{"compound": "WMoS2Te2", "space_group": "P3m1, #156", "system": "neutral molybdenum-on-tellurium antisite (MoTe) (next to 3 Mo), 24-atom cell, from the pure elements", "method": "DFT (LDA)", "remark": "doubtful: it includes the strain energy of another functional's geometry", "formation energy [eV]": 4.3}
{"compound": "1T-platinum(IV) selenide", "method": "rVV10", "lattice constant a [Å]": 3.834, "lattice constant c [Å]": 5.163, "density [g/cm³]": 8.917, "mean distance to the nearest neighbour [Å]": 2.578, "mean spacing of the layers [Å]": 5.163, "experimental value": "a = 3.72, c = 5.06 Å (CdI2 type (C6)), density = 9.53 g/cm³"}
{"compound": "NaC", "space_group": "I41/acd", "system": "(110) surface, 7.1 Å film", "method": "PET-OMAD-S (machine-learned potential)", "surface energy [J/m2]": 0.5}
{"compound": "MnFe3", "space_group": "C2/m", "system": "(010) surface, 4.8 Å film", "method": "PET-OMat-S (machine-learned potential)", "surface energy [J/m2]": 2.6}